Simulation summary

compound; space group; method; result
Pd3Pb2Sb; No. 36; r2SCAN+rVV10; K0 104 GPa
PbGa4O8; No. 12; HSE06; cell volume per atom 11.9 Å³/atom